Computed values

We ran r2SCAN on Ti$_{6}$C$_{2}$N (space group C2/m, monoclinic) and found that its density is 4.61 g/cm³, its energy above competing phases is 25 meV/atom, its cohesive energy is 6.31 eV/atom and its states at Fermi level is 0.48 per eV per atom.
When Zn2TeO5 (space group C2/c) is calculated with r2SCAN, the density is 6.29 g/cm³, the energy above competing phases is 20 meV/atom and the cohesive energy is 3.80 eV/atom.
When Sb$_{2}$AsS$_{2}$ (space group C2/m, monoclinic) is calculated with r2SCAN+rVV10, the density is 5.17 g/cm³, the energy above competing phases is -9 meV/atom and the cohesive energy is 3.17 eV/atom. Measurements on it find a density of 5.21 g/cm³ (paakkonenite).
We ran r2SCAN+rVV10 on pyrochlore Y$_{2}$Ge$_{2}$O$_{7}$ and found that its density is 5.97 g/cm³, its energy above competing phases is -60 meV/atom and its cohesive energy is 6.27 eV/atom.
When hexagonal Laves phase TaCr$_{2}$ is calculated with r2SCAN+rVV10, the density is 11.62 g/cm³, the energy above competing phases is 57 meV/atom, the cohesive energy is 5.22 eV/atom and the states at Fermi level is 0.76 per eV per atom. Experimentally, it has a density of 11.2 g/cm³ (C14).
We ran r2SCAN on intermetallic Ru$_{2}$FeSn (space group Fm$\bar{3}$m, cubic) and found that its density is 10.57 g/cm³, its energy above competing phases is -38 meV/atom, its cohesive energy is 5.21 eV/atom and its states at Fermi level is 0.47 per eV per atom.
We ran r2SCAN on CdBeS2 (space group I-42d) and found that its density is 4.04 g/cm³, its energy above competing phases is 35 meV/atom and its cohesive energy is 3.67 eV/atom.
We ran r2SCAN on the tantalum vanadium oxide TaVO$_{4}$ (space group I4$_{1}$md, tetragonal) and found that its density is 7.42 g/cm³, its energy above competing phases is -35 meV/atom and its cohesive energy is 6.94 eV/atom.
When rock-salt CaO is calculated with r2SCAN+rVV10, the density is 3.42 g/cm³, the energy above competing phases is -979 meV/atom and the cohesive energy is 5.81 eV/atom. Measurements on CaO (Fm-3m) find a density of 3.34 g/cm³ (cubic, 298 K) and a cohesive energy of 5.57 eV per atom.
When Sr$_{8}$Y$_{3}$Cu$_{8}$BeNb$_{4}$O$_{32}$ (space group P1, triclinic) is calculated with r2SCAN+U, the density is 5.73 g/cm³ and the energy above competing phases is 56 meV/atom.
When the zinc tin antimonide ZnSnSb$_{2}$ (space group I$\bar{4}$2d, tetragonal) is calculated with r2SCAN+rVV10, the density is 5.70 g/cm³, the energy above competing phases is -41 meV/atom and the cohesive energy is 2.74 eV/atom. Measurements on it find a density of 5.752 g/cm³ (chalcopyrite, X-ray).
When Ag$_{2}$ZnSiO$_{4}$ (space group Pc, monoclinic) is calculated with r2SCAN, the density is 5.97 g/cm³, the energy above competing phases is 15 meV/atom and the cohesive energy is 4.51 eV/atom.
When the potassium sodium selenide KNaSe (space group Pnma, orthorhombic) is calculated with r2SCAN+rVV10, the density is 2.85 g/cm³, the energy above competing phases is -44 meV/atom and the cohesive energy is 2.90 eV/atom.
When intermetallic Nd$_{5}$Ni$_{6}$In$_{11}$ (space group Cmmm, orthorhombic) is calculated with r2SCAN, the density is 8.30 g/cm³, the energy above competing phases is -4 meV/atom and the states at Fermi level is 0.36 per eV per atom.
We ran r2SCAN on intermetallic Sc$_{5}$Sn (space group Cmmm, orthorhombic) and found that its density is 4.01 g/cm³, its energy above competing phases is 39 meV/atom, its cohesive energy is 4.20 eV/atom and its states at Fermi level is 0.79 per eV per atom.
We ran r2SCAN on the bismuth cadmium oxide Bi$_{2}$CdO$_{4}$ (space group I4$_{1}$/amd, tetragonal) and found that its density is 7.96 g/cm³, its energy above competing phases is -6 meV/atom and its cohesive energy is 3.71 eV/atom.
We ran r2SCAN on the molybdenum copper gallium carbide Mo$_{36}$CuGa$_{18}$C$_{18}$ (space group Amm2, orthorhombic) (without spin polarization) and found that its density is 8.60 g/cm³, its cohesive energy is 5.51 eV/atom and its states at Fermi level is 0.499 per eV per atom.
When BiAl7Ta16O48 (space group Fmmm) (no spin) is calculated with r2SCAN, the density is 8.51 g/cm³ and the cohesive energy is 7.01 eV/atom.
When Sr7Cu16MgO24 (space group C2) is calculated with r2SCAN+U, the density is 5.45 g/cm³ and the energy above competing phases is 48 meV/atom.
When the bismuth oxide Bi$_{2}$O$_{5}$ (space group C2/c, monoclinic) (without spin polarization) is calculated with r2SCAN, the density is 8.77 g/cm³, the cohesive energy is 3.42 eV/atom and the states at Fermi level is 0.038 per eV per atom.
We ran r2SCAN+U on the magnesium manganese niobium oxide Mg$_{2}$MnNb$_{2}$O$_{8}$ (space group C2/c, monoclinic) and found that its density is 4.68 g/cm³ and its energy above competing phases is 4 meV/atom.
When the copper gallium aluminum antimonide CuGa$_{7}$Al$_{8}$Sb$_{16}$ (space group P1, triclinic) is calculated with HSEsol, the density is 5.01 g/cm³ and the energy above competing phases is 49 meV/atom.
When Sc5Pt3 (space group P63/mcm) is calculated with r2SCAN, the density is 8.67 g/cm³, the energy above competing phases is 29 meV/atom, the cohesive energy is 5.73 eV/atom and the states at Fermi level is 0.91 per eV per atom.
We ran r2SCAN+rVV10 on intermetallic HoRuGa$_{3}$ (space group Pm$\bar{3}$m, cubic) and found that its density is 9.31 g/cm³, its energy above competing phases is -3 meV/atom and its states at Fermi level is 0.32 per eV per atom.
When Hf$_{5}$Ge$_{3}$B (space group P6$_{3}$/mcm, hexagonal) is calculated with r2SCAN, the density is 12.00 g/cm³, the energy above competing phases is 10 meV/atom, the cohesive energy is 6.32 eV/atom and the states at Fermi level is 0.53 per eV per atom.
When chalcopyrite ZnSiSb$_{2}$ is calculated with r2SCAN+rVV10, the density is 5.15 g/cm³, the energy above competing phases is 42 meV/atom and the cohesive energy is 3.01 eV/atom.
When the platinum mercury arsenide PtHg$_{7}$As$_{16}$ (space group P$\bar{1}$, triclinic) is calculated with r2SCAN+rVV10, the density is 8.46 g/cm³, the energy above competing phases is 139 meV/atom, the cohesive energy is 2.45 eV/atom and the states at Fermi level is 0.20 per eV per atom.
When Sr8Rh5 (space group Pm-3m) is calculated with r2SCAN, the density is 5.29 g/cm³, the energy above competing phases is 113 meV/atom, the cohesive energy is 3.30 eV/atom and the states at Fermi level is 0.84 per eV per atom.
We ran r2SCAN+rVV10 on the cerium telluride Ce$_{2}$Te$_{5}$ (space group Cmcm, orthorhombic) and found that its density is 6.96 g/cm³, its energy above competing phases is 4 meV/atom, its cohesive energy is 4.35 eV/atom and its states at Fermi level is 0.33 per eV per atom.
When intermetallic HoZr$_{2}$Pb (space group Cmcm, orthorhombic) is calculated with r2SCAN, the density is 8.87 g/cm³, the energy above competing phases is -18 meV/atom and the states at Fermi level is 0.40 per eV per atom.
When Ca$_{3}$Sc(BO$_{3}$)$_{3}$ (space group R$\bar{3}$, rhombohedral) is calculated with r2SCAN, the density is 3.06 g/cm³, the energy above competing phases is 24 meV/atom and the cohesive energy is 6.57 eV/atom.
We ran r2SCAN on ordered Sn$_{0.5}$Si$_{0.5}$Se$_{2}$ (space group I$\bar{4}$, tetragonal) and found that its density is 4.33 g/cm³, its energy above competing phases is 15 meV/atom and its cohesive energy is 3.47 eV/atom.